DFT results

r²SCAN+rVV10 gives an O-on-N substitution in LiCa2NSe (space group P4/mmm, #123) (sublattice concentration 1/8) (remark: doubtful: it includes the strain energy of another functional's geometry) a substitutional energy of -3.11 eV.

SOGGA predicts that a Bi-on-Co substitution in TiCoGe (space group P31m, #157) (sublattice concentration 1/9) (remark: doubtful: it includes the strain energy of another functional's geometry) has a substitutional energy of 3.27 eV.

SevenNet-l3i5+D3(BJ) (machine-learned potential) gives Zn substituting for Cd (site 5 of 6) in Cd6Se5Te (space group Pm) (1 in 12) a substitutional energy of -0.10 eV.

HSE06 hybrid DFT predicts that Co substituting for Rh (site 1 of 3) in Sc2Ir3Rh3B4 (space group P2/m) (1 in 6) (remark: doubtful: it includes the strain energy of another functional's geometry) has a substitutional energy of 1.13 eV.

DFT-LDA predicts that Ge substituting for Bi in Ga2SbBi (space group P-4m2) (1 in 8) (remark: doubtful: it includes the strain energy of another functional's geometry) has a substitutional energy of -0.07 eV.

PET-OMat-S (machine-learned potential) gives I substituting for Te (site 1 of 2) in Sc4SbTe3 (space group C2/m) (1 in 18) a substitutional energy of 1.03 eV.

PET-OMAD-S (machine-learned potential) predicts that a P-on-Se substitution in Cu2HfS2Se (space group P-1, #2) (sublattice concentration 1/4) has a substitutional energy of 0.77 eV.

r2SCAN meta-GGA gives a Sb-on-Te substitution (site 3 of 5) in triclinic iridium ditelluride (sublattice concentration 1/30) a substitutional energy of 0.27 eV.

DFT-LDA gives a Re-on-Bi substitution (site 1 of 2) in rhombohedral barium bismuth oxide (space group R-3, #148) (sublattice concentration 1/6) (remark: doubtful: it includes the strain energy of another functional's geometry) a substitutional energy of -4.79 eV.

HSE06 hybrid DFT predicts that Ag substituting for Na (6-fold site) in Fr2Na3I5 (space group C2/m) (1 in 9) (remark: doubtful: it includes the strain energy of another functional's geometry) has a substitutional energy of 2.32 eV.

GGA-PBEsol gives Pb substituting for In in InGa4BAs6 (space group P-4m2) (1 in 4) a substitutional energy of 1.29 eV.

GGA-PBEsol predicts that a Mg-on-Ag substitution in Ba2AgZn4Ge3 (space group P-4m2, #115) (sublattice concentration 1/4) has a substitutional energy of 0.06 eV.

GGA-PBEsol gives Ba substituting for Na in KNa2VO4 (space group I-42m) (1 in 8) a substitutional energy of -0.09 eV.

r2SCAN meta-GGA predicts that a Sc-on-Y substitution (next to 6 Te) in Y5PtTe4 (space group Fmmm, #69) (sublattice concentration 1/15) has a substitutional energy of 0.60 eV.

PET-OMat-S (machine-learned potential) predicts that a Pt-on-Na substitution in NaAg2BiBr6 (space group R3, #146) (sublattice concentration 1/4) has a substitutional energy of 4.73 eV.

GGA-PBEsol predicts that a Hg-on-Al substitution (site 6 of 9) in Pt4Cu2Al9 (space group P3m1, #156) (sublattice concentration 1/27) has a substitutional energy of 0.90 eV.